DFT results

tetragonal Al4 As3 Ga1 P2 (I-4m2), under uniaxial strain of -1.5% in the [110] direction by GFN1-xTB (tight binding) -> energy relative to the unstrained structure 0.843 meV/atom, uniaxial stress (+ tensile, − compressive) -0.819 GPa
tetragonal sodium mercury oxide (Na$_{2}$HgO$_{2}$) (I4/mmm), ε = -1.5% along [100], all other strain components zero by DFT (PBEsol) -> energy relative to the unstrained structure 1.055 meV/atom, uniaxial stress (+ tensile, − compressive) -1.203 GPa
hexagonal delafossite ScCuO$_{2}$, under uniaxial strain of -1% in the [0001] direction by rigid-ion Morse (force field) -> energy relative to the unstrained structure 1.911 meV/atom, uniaxial stress (+ tensile, − compressive) -4.832 GPa
Sn2S3Te (P-3m1), -0.5% biaxial strain in the (0001) plane by r2SCAN+rVV10+SOC -> energy relative to the unstrained structure 0.553 meV/atom, mean in-plane stress σ$_{∥}$ (positive = tensile) -0.687 GPa